Simulation summary

SrGeBr6 [#166] was studied in PET-MAD-S 1.6 (machine-learned potential), where its E_f equals -1.3 eV per atom.